With rSCAN, we obtain for orthorhombic Cd3ZnTe3S (Pmm2, orthorhombic) an electron effective mass of 0.10 electron masses. With GGA-PBEsol, we obtain for hexagonal AgCuS (P6_3/mmc, hexagonal) (same cell size and shape as NaCuS) a lowest optical phonon at the zone centre (negative if imaginary) of -49.29 cm⁻¹.